Simulation summary

compound & space group & system & experiment & theory & result \\
\hline
monoclinic H4SnP2F2 & C2/m & - & - & RS-DDH & calculated band gap 2.77 eV \\
tetragonal IrZr2 & I4/mcm & - & - & AM05 & formation energy -0.65 eV/atom \\
orthorhombic NiAs2 (nickel diarsenide) & Pnnm & at the lattice parameters of NiP2 & unstrained NiAs2 (β, rammelsbergite, marcasite type, Pnnm): band gap 0.05 eV (ceramic, thermal gap, approximate, from data at 400-500 K, resistivity vs temperature) & WC & calculated band gap 0.00 eV \\
tetragonal MoGeP & P4/nmm & - & - & HISS & bulk modulus 198 GPa \\